compound	symmetry	case	theory	remark	result
orthorhombic Sn2Ag3Au3	Amm2, #38	-	PBE+D3	-	density of states within about 0.4 eV of the Fermi energy 0.309 states/eV per atom
trigonal SnSi4C3Ge2	P3m1, #156	neutral Ge vacancy (V(Ge)) (3-fold site), 30-atom simulation cell	DFT-PBE	-	density of states within about 0.4 eV of the Fermi energy 0.148 states/eV per atom
monoclinic Al6MoTi(010) slab	C2/m, #12	slab thickness = 3.8 Å	rev-vdW-DF2	-	work function φ 4.5 eV
orthorhombic MoWS4	Pmma, #51	freestanding sheet, 1L	PET-MAD-S 1.6+D3(BJ) (machine-learned potential)	-	cleavage energy E_cl 0.5 J m⁻²
CuAu-ordered Ga2AsP	-	-	DFT-PBE	doubtful	static dielectric constant 16
VO2	Pnma	(001) surface, 4.2 Å film	DFT-PBEsol	-	magnetization M 0.3 μB per atom
Ta2VC3	Immm	(010) surface, 6.5 Å film	DFT-PBE	doubtful: it includes the strain energy of another functional's geometry	γ_surf 1.5 J m⁻²
monoclinic WSSe	Cm, #8	-	PBE+D3(BJ)	-	atomic volume 19 A^3/atom
hexagonal H4PF	P6_3mc, #186	Se incorporated on the F sublattice (Se(F)), 1-in-6 replacement	DFT (LDA)	-	total spin moment m_s of the cell 1 μ_B; maximum spin magnetic moment on a single atom 0.902 μ_B
monoclinic Al2ScGaN4	Pm, #6	-	DFT-PBE	-	effective mass of electrons 0.27 mₑ
α-titanium nitride bromide	-	neutral H interstitial (H(i)), 24-atom cell, μ_i = μ_i(pure element)	PBE+D3(BJ)	-	ΔE_f 0.3 eV
monoclinic MoHfO5	Pm, #6	-	DFT-HSE06	-	calculated electronic band gap 1.7 eV
LiInO2	I41/amd	(100) surface, 4.3 Å film	MACE-MPA-0 (machine-learned potential)	-	γ_surf 0.7 J m⁻²
Te2Se	C2	(100) surface, 7.2 Å film	PBE+D3	-	γ_surf 0.3 J m⁻²
rhombohedral Zr2CN	R-3m, #166	neutral O interstitial (O(i)), 28-atom cell, μ_i = μ_i(pure element)	DFT-PBE	doubtful: it includes the strain energy of another functional's geometry	ΔE_f 0.2 eV
CsCl-type LiAg	Pm-3m	(110) surface, 13.4 Å film	DFT (LDA)	-	work function φ 3.7 eV